Simulation summary

Na3MgAs in P4/nmm by DFT-r2SCAN => ΔHf -0.43 eV/atom
TaVO4 in No. 77 by r2SCAN+U => computed smallest direct band-gap energy Eg,dir 1.32 eV